Calculated properties

| Crystal | Symmetry | Functional | Remark | Energy of mixing from InGeTe and InPbTe in the R-3m structure [meV/atom] |
|---|---|---|---|---|
| In2PbGeTe2 | Cm | PET-OMAD-S (machine-learned potential) | doubtful: it includes the strain energy of another functional's geometry | 3.295 |
| In4PbGe3Te4 | Pm | r2SCAN+D3(BJ) | - | -3.320 |